Compound; Space group; Functional; Remark; Result
LiBaSrO6At; F-43m; PET-MAD-S 1.6 (machine-learned potential); -; "shear modulus (Hill average) 63.63 GPa; Young's modulus (Hill average) 153.3 GPa; elastic constant C11 148.9 GPa; elastic constant C12 55.13 GPa; elastic constant C44 78.05 GPa; Poisson's ratio (Hill average) 0.204"
MnVPt6Ni; Fmm2; PET-OMat-S (machine-learned potential); -; "shear modulus (Hill average) 75.64 GPa; Young's modulus (Hill average) 201.0 GPa; Poisson's ratio (Hill average) 0.329; longitudinal speed of sound in a polycrystal 4.192 km/s; transverse speed of sound in a polycrystal 2.117 km/s; elastic Debye temperature 289.1 K"
B4AlP3Sb2; Imm2; PET-MAD-S 1.6 (machine-learned potential); -; "shear modulus (Hill average) 82.58 GPa; Young's modulus (Hill average) 202.1 GPa; Poisson's ratio (Hill average) 0.224; Vickers hardness (empirical estimate) 12.47 GPa; longitudinal speed of sound in a polycrystal 7.331 km/s; transverse speed of sound in a polycrystal 4.373 km/s"
Cu2CdTiSe2Te2; Fmm2; PET-MAD-S 1.6 (machine-learned potential); -; "shear modulus (Hill average) 14.87 GPa; Young's modulus (Hill average) 41.06 GPa; Poisson's ratio (Hill average) 0.381; longitudinal speed of sound in a polycrystal 3.713 km/s; transverse speed of sound in a polycrystal 1.628 km/s; elastic Debye temperature 184.9 K"
TiRu3; Pm-3m; PBEsol+SOC; doubtful; "shear modulus (Hill average) 116.4 GPa; Poisson's ratio (Hill average) 0.314; longitudinal speed of sound in a polycrystal 6.371 km/s; transverse speed of sound in a polycrystal 3.317 km/s; elastic Debye temperature 460.9 K"
Mg2TaO3; P-3m1; PET-OMat-S (machine-learned potential); -; "shear modulus (Hill average) 124.0 GPa; Young's modulus (Hill average) 304.3 GPa; elastic constant C11 349.6 GPa; elastic constant C12 141.3 GPa; elastic constant C13 72.25 GPa; elastic constant C33 400.4 GPa"
Ru2RhNi2Al5; R-3m; SevenNet-l3i5 (machine-learned potential); -; "shear modulus (Hill average) 54.53 GPa; Young's modulus (Hill average) 150.1 GPa; elastic constant C11 287.6 GPa; elastic constant C12 164.0 GPa; elastic constant C13 160.8 GPa; elastic constant C33 275.3 GPa"
Mn5Fe2Co3; P4/mmm; PET-OMat-S (machine-learned potential); -; "shear modulus (Hill average) 95.75 GPa; Young's modulus (Hill average) 243.1 GPa; elastic constant C11 266.2 GPa; elastic constant C12 133.7 GPa; elastic constant C13 130.5 GPa; elastic constant C33 258.9 GPa"